Calculated properties

trigonal S4Se4SnZr3 [P3m1, #156] by r2SCAN+D3(BJ) => V/N 25 Å3/atom